DFT results

DFT-HSE06 predicts that Ag3Co2Ir3 (Amm2, orthorhombic) (using the Co2Ag3Cu3 cell parameters) has a net spin moment of 0.88 μB/atom.
r2SCAN+D3(BJ) gives Hf2S2Se4V (P-3m1, trigonal) (uniaxially strained by -0.8% along [0001]) a net spin moment of 0.12 μB/atom.
DFT-r2SCAN predicts that CoCuPdPt (P4mm, tetragonal) (up-up-down magnetic order) has a net spin moment of 0.24 μB/atom.
DFT-r2SCAN predicts that Ag2CrPt9 (P4/mmm, tetragonal) has a net spin moment of 0.29 μB/atom.
r2SCAN+rVV10 predicts that FeV2TeS5 (Cm) (on the lattice of FeNb2TeS5) (remark: doubtful) has a net spin moment of 0.20 μB/atom.
WC predicts that Al4FeIr2 (I4/mmm, tetragonal) (using the FeCo2Al4 cell parameters) has a net spin moment of 0.00 μB/atom.
WC gives FeRh2Zn (P4/mmm, tetragonal) a net spin moment of 1.10 μB/atom.
DFT-r2SCAN gives Mn4Co8ZnIn3 (Pm-3m) (+1% biaxial strain in the (110) plane, other dimensions held) a net spin moment of 1.48 μB/atom.
DFT-HSE06 gives IrNdSb (I41md, tetragonal) a net spin moment of 1.06 μB/atom.
DFT-PBEsol gives Ni5PdPt (Imm2, orthorhombic) a net spin moment of 0.56 μB/atom.
MS1 predicts that Ba4O12Ru3Ti (R-3m, rhombohedral) (at a pressure of 5 GPa) has a net spin moment of 0.20 μB/atom.
HSE06+D3(BJ) gives ReS8TiV2 (Pmm2, orthorhombic) (Pmm2 configuration, 57% heteroatomic pairs) a net spin moment of 0.09 μB/atom.
DFT-r2SCAN predicts that LiNiPdSc (F-43m, cubic) (using the MgScPdNi cell parameters) has a net spin moment of 0.00 μB/atom.
CAM-B3LYP gives Cl6FeKY (P312, trigonal) a net spin moment of 0.44 μB/atom.
DFT-r2SCAN gives Ag2Co2Ir3 (Cm, monoclinic) ((001)-plane biaxial strain: -1.6%) a net spin moment of 0.80 μB/atom.
DFT (LDA) predicts that K3OsS4 (I4/mmm) (on the lattice of Rb3OsS4) has a net spin moment of 0.00 μB/atom.
DFT-r2SCAN gives Fe2Ni3V (P4/mmm, tetragonal) ((001)-plane biaxial strain: +1.6%) a net spin moment of 1.18 μB/atom.
OFR2 gives Co3NiPt2 (P3m1, trigonal) (using the Ru3Pt2Ni cell parameters) a net spin moment of 1.17 μB/atom.
DFT-r2SCAN gives FePd5 (R32, rhombohedral) a net spin moment of 0.84 μB/atom.
DFT-PBEsol predicts that B2 NiMn (Pm-3m) has a net spin moment of 2.16 μB/atom.
vdW-DF predicts that GeNiS3 (P-31m, trigonal) has a net spin moment of 0.18 μB/atom.
rev-vdW-DF2 predicts that WVS2Te2 (P-6m2) (spins ferromagnetic) has a net spin moment of 0.09 μB/atom.
DFT-HSE06 predicts that As2BaMnNi (I-4m2, tetragonal) (up-up-down magnetic order) has a net spin moment of 0.20 μB/atom.
In the lab, NiPtF6 (LiSbF6 type, R-3) shows a saturation moment per atom of 0.136 μB (4.2 K, magnetization vs 1/H). LDA+U gives NiPtF6 (P312) a net spin moment of 0.25 μB/atom.